{"compound": "Ca2MgWN4", "space_group": "Pmn21", "system": "(010) surface, 12.8 Å film", "method": "SCAN", "ionization energy [eV]": 3.16}
{"compound": "ordered Cs0.5Li0.5CuBr2", "space_group": "I222", "system": "(100) surface, film thickness 9.8 Å", "method": "LDA", "ionization energy [eV]": 5.72}
{"compound": "KIrS2", "space_group": "P-3m1", "system": "(11-20) surface, 14.7 Å film", "method": "PBEsol", "ionization energy [eV]": 3.41}
{"compound": "ordered Na0.5Li0.5O", "space_group": "P6_3/mmc", "system": "(11-20) surface, film thickness 4.9 Å", "method": "r2SCAN+D4", "ionization energy [eV]": 3.75}
{"compound": "Sc2SbAsSTe5", "system": "freestanding sheet", "method": "revTPSS", "remark": "doubtful", "ionization energy [eV]": 4.94}
{"compound": "HfSn4SSe9", "space_group": "Cm", "system": "freestanding sheet, 2L", "method": "EV93", "remark": "doubtful", "ionization energy [eV]": 5.52}
{"compound": "Rb5H3Cl2", "space_group": "C2/m", "system": "(010) surface, film thickness 6.5 Å", "method": "r²SCAN", "remark": "doubtful: the cells may differ in a second way, such as a distortion that only some of them made, so their differences needn't come from the stated change", "ionization energy [eV]": 3.60}
{"compound": "AsSeCl", "space_group": "P2_1/m", "system": "freestanding sheet, 1 monolayer", "method": "MS2", "ionization energy [eV]": 6.12}
{"compound": "orthorhombic silver indium diselenide", "system": "(010) surface, film thickness 12.8 Å", "method": "optB86b-vdW", "ionization energy [eV]": 5.63}
{"compound": "HfPt4S2Se8", "space_group": "Cm", "system": "sheet, 1 layer", "method": "r2SCAN+D3(BJ)", "ionization energy [eV]": 5.52}
{"compound": "Ti2GeO6", "space_group": "C2/c", "system": "(010) surface, film thickness 12.3 Å", "method": "r²SCAN", "ionization energy [eV]": 6.81}
{"compound": "zinc(II) oxide (ZnO)", "space_group": "Pbca", "system": "(100) surface, film thickness 8.2 Å", "method": "HSE06", "ionization energy [eV]": 6.44, "observed": "ZnO (P63mc): ionisation energy = 7.82 eV (photoemission threshold)"}